Simulation summary

We ran DFT (r2SCAN) on CeGa2 [P6/mmm] and found that its volume is 22.6 Å³ per atom. We ran DFT (r2SCAN) on a neutral missing Al atom in Zr3RhCu2Al3 [P31m] (27-atom cell) and found that its density of states within about 0.4 eV of the Fermi level is 0.680 states/eV per atom.